First-principles data

[HSE06 hybrid DFT] Rb₃NaIrO₄ (C2/c): calculated Eg (direct) = 2.54 eV
[r²SCAN+U] Ni₂Fe₃Cr(PO₄)₆ (R3): electron effective mass = 19.00 m₀
[r²SCAN+rVV10] C₂₆H₃₆MnN₂O₁₄ (P1̄): net magnetization = 0.06 Bohr magnetons per atom
[r2SCAN meta-GGA] CaFeIr (Imma): free-carrier plasma frequency = 3.16 eV, rms electron group velocity at EF = 3.19 ×10⁵ m/s, ρλ = 16.9 ×10⁻¹⁶ Ω m², ħω_p,min = 3.06 eV, largest principal plasma frequency = 3.34 eV, ρλ product along the best axis = 15.4 ×10⁻¹⁶ Ω m²